DFT results

lanthanum yttrium aluminum oxide LaYAl2O6 (I-42m), +3% isotropic strain within the (100) plane; r2SCAN+D3(BJ); hole mass (harmonic mean over directions) 0.993 m_e; energy relative to the unstrained cell 25.31 meV/atom; mean in-plane stress, positive in tension 12.31 GPa
ordered Sn0.25Si0.625Ge0.125 (P3m1), uniaxial strain ∥ [11-20]: +1%; MACE-MPA-0 (machine-learned potential); volume 24.5 Å³ per atom
Cd2Zn6SeS5Te2 (Cmm2), +2% (001) biaxial strain, out-of-plane dimension fixed; PBE+D3; theoretical band gap 0.96 eV
intermetallic HoAuSn (F-43m), +1% isotropic strain within the (001) plane; GGA-PBEsol; density of states within about 0.2 eV of the Fermi level 1.954 states/eV per atom; mean Fermi velocity 0.974 10⁵ m/s; spin polarisation near the Fermi level -85.73 %; largest spin moment on one atom 3.573 μB; energy relative to the unstrained cell 0.487 meV/atom; mean in-plane stress, positive in tension 1.219 GPa